Computed values

When polar o-HfO2 co-doped on the cation sublattice with Ba (3.12%) and W (3.12%) (zero stress, single Hf30BaWO64 SQS, homogeneous polarization switching via the tetragonal phase) is calculated with r2SCAN+rVV10 (remark: not checked against measurements; the tetragonal structure is distorted), the energy barrier for polarization reversal is 60.5 meV per formula unit, the energy of the switched state referenced to the as-built state, dopants staying on the same sites is -11.8 meV per formula unit and the half of the polarisation reversal 2P_s along the c-axis is 52.6 μC/cm2.

When a short-circuited MoN(0001)/ZnO(0001)/MoN(0001) capacitor with a wurtzite film and N-terminated electrodes (ferroelectric: 8 cation layers, single domain, electrodes: NiAs-type MoN strained to the ferroelectric, interfaces: abrupt) is calculated with r2SCAN+rVV10 (remark: not checked against measurements; an electrode reconstructed; carriers spilled into the film in r2SCAN+rVV10, so barriers and fields reflect a pinned band edge, not the interface), the bulk-normalized out-of-plane polarization at the film's midplane is 97 %.

When gallium interstitial in hydrogenated SiCN glass, 21 at.% hydrogen (averaged over cells with only the lowest-energy site of each counted) is calculated with HSE06 on r2SCAN geometries (remark: not checked against measurements; the glass is a bond-switching model; the guest binds to a flaw of the glass in some cells), the E(3+/1+) - E_VBM is 0.40 eV and the E(1+/0) - E_VBM is 2.99 eV.

We ran HSE06 on r2SCAN geometries on an O atom (bonded to 1 In and 3 Zn at 1.95 to 2.35 Å) in amorphous InGaZnO_x (In/Ga/Zn molar ratio 5/1/6) (sample 7, generated by quenching, no defect introduced) (remark: such values missed their lab check; a learned potential made the glass) and found that its ¹⁷O C_Q is 3.99 MHz.

We ran DFT-HSE06 on interstitial Cl in amorphous In-Ga-Zn oxide (In:Ga:Zn = 2:2:1) (remark: a learned potential made the glass; not checked against measurements; a lower hop is often missed; one hop doesn't show how mobile it is) and found that its spread (standard deviation) across sites of the lowest one-hop diffusion barrier of Cl, charge -1 is 0.56 eV.

We ran DFT-r2SCAN on the (Va_Ga–N_P) defect complex in cubic gallium phosphide (charge -3, atom: N with 3 Ga at 1.91 Å, part of the defect) and found that its net Bader charge on N in the ground state is -1.35 e.

When an ordered monolayer of the thiol C11H22S (R-SH → RS* + ½ H2, R = undec-10-enyl) on pristine Cu(100) (5.26 × 10¹⁴ molecules/cm², 2 per cell) is calculated with optB88-vdW on rev-vdW-DF2 geometries (remark: not checked against measurements; noisy by about 0.05 eV), the Φ_bare is 4.85 eV.

We ran PBEsol ΔSCF on HSE06 geometries on a Si atom (bonded to 4 O at 1.58 to 1.81 Å; 2.4 Å from the defect's centre; 4.5 Å into the amorphous SiO2 from the interface) at an O vacancy (charge +2; 2.9 Å into the amorphous SiO2 from the interface) in a stack of amorphous Al2O3 on amorphous SiO2 (remark: atoms' shifts narrowly missed their lab check; one small model of the interface; a final state kept from drawing electrons into an empty level; the frozen core made Si's shifts 12% too large in test molecules) and found that its E_B(Si 2p, with defect) − E_B(Si 2p, same atom without defect) is 2.60 eV, its initial-state term of ΔE_B(Si 2p) relative to the same atom in the defect-free model is 2.65 eV and its final-state component of the Si 2p CLS vs. the same atom in the defect-free cell is -0.05 eV.

When an N atom (in a molecule with no bond to the surface; bonded to 2 H and N) of intact adsorbed N2H4 on low-cristobalite SiO2 (101) facet carrying trimethylsilyloxy groups at 2.4/nm² and OH at 2.4/nm² (adsorbed at a surface density of 0.61 × 10¹⁴ per cm²) is calculated with PBEsol ΔSCF on r2SCAN+rVV10 geometries (remark: its lab check passed, but had no case like this; one of several forms of this termination), the E_B(N 1s) (adsorbate-free surface E_vac = 0, calibrated to one experimental line) is 404.62 eV.

We ran G0W0@ωB97X-D3(BJ)//ωB97X-D3(BJ) on gaseous Rh(OAc)2 (name: bis(acetato)rhodium) (remark: not checked against measurements) and found that its IE of occupied level 1, numbered from the top with degenerate levels merged is 9.1 eV, its IE of occupied level 2, numbered from the top with degenerate levels merged is 9.5 eV, its IE of occupied level 3, numbered from the top with degenerate levels merged is 9.9 eV, its IE of occupied level 4, numbered from the top with degenerate levels merged is 10.3 eV, its IE of occupied level 5, numbered from the top with degenerate levels merged is 10.9 eV and its IE of occupied level 6, numbered from the top with degenerate levels merged is 11.5 eV.

When a free-standing (001) slab of monoclinic (P21/c) Hf0.5Zr0.5O2 with 6 cation layers (Hf/Zr alternating planes, 2×1 cell, bare surfaces, 2 Dy_Hf and 1 V_O per 53 Å² cell, dopants in the subsurface cation layer of the face whose vacuum level was lower before doping) is calculated with one-shot HSE06 on r2SCAN+rVV10 orbitals and geometries (remark: not checked against measurements; the k-mesh can miss a band edge; 4f levels left out), the ionisation energy at the face with the higher vacuum level before doping is 8.89 eV, the ionization potential, face with the lower vacuum level before doping is 9.02 eV, the electron affinity at the face with the higher vacuum level before doping is 3.84 eV, the EA of the face with the lower vacuum level before doping is 3.97 eV and the calculated electronic band gap (counting any surface states) is 5.0 eV.

When an O vacancy near the interface of amorphous SiO2 on β-Ga2O3(-201) (1.7 Å into the β-Ga2O3 from interface 2, at a site bonded to 3 Ga) is calculated with HISS (remark: one site in one model; a metastable level in HSE06; a nearby site is lower; a lower state of another sort isn't counted; includes a wider rearrangement of the stack; not converged with the cell's size; the same calculation in HSE06 missed its lab check), the (+2/+1) charge transition level above the VBM of β-Ga2O3 is 3.68 eV.

We ran rev-vdW-DF2 on r2SCAN+rVV10 geometries on one N2 molecule in GeSe (amorphous) (at one cell's bottleneck, in a ring of 10 Ge and 6 Se atoms, centred 2.32 Å from the nearest atom of the undisturbed glass, closest contact N to Se 2.79 Å) (remark: not checked against measurements; a learned potential made the glass) and found that its energy barrier for permeation from the gas phase to the highest saddle point on the most favourable path through the glass is 0.90 eV and its energy barrier for diffusion along the easiest path through the glass (highest point minus lowest-energy site) is 1.13 eV.

When CH2C(O)CHCHCHCH* on Pt(111) is calculated with optB88-vdW//rev-vdW-DF2 (remark: the same calculation in rev-vdW-DF2 missed its lab check), the formation energy taking CH4(g), H2O(g) and H2(g) as reference states is 5.71 eV.

We ran LAK on r2SCAN geometries on a Zn atom (bonded to 4 O; 2.34 Å from the defect) at interstitial H (charge +1; as a hydroxyl; nearest metals Ga at 2.2 Å, Zn at 2.3 Å, Zn at 2.3 Å, Zn at 2.7 Å and Zn at 2.8 Å) in amorphous In-Ga-Zn oxide (In:Ga:Zn = 1:3:6) (remark: such values missed their lab check; a learned potential made the glass; includes a lasting rearrangement of the glass) and found that its electric quadrupole interaction constant C_Q(⁶⁷Zn) is -15.6 MHz.

We ran HISS on C interstitial near the amorphous Al2O3/amorphous InGaZn4O7 interface (2.0 Å into the amorphous Al2O3 from interface 2, bonded to 1 Al + 2 O at charge +2, bonded to 2 Al + 1 O at charge 0, Fermi level at the VBM of amorphous InGaZn4O7, against graphite) (remark: one site in one model; not checked against measurements) and found that its E_form(q = 0) is 5.51 eV.